Calculated properties

r2SCAN meta-GGA predicts that Au2Ta4CN (P-3m1, trigonal) has a bare intraband plasma frequency ħω_p of 4.62 eV, a lowest principal unscreened plasma frequency of 3.81 eV, a lowest plasmon energy of 17.80 eV, a fraction of incident sunlight absorbed by an opaque specimen of 43 %, a visible light transmission (VLT) through a 10 nm film of 22 % and a hyperbolic window width of 0.00 eV.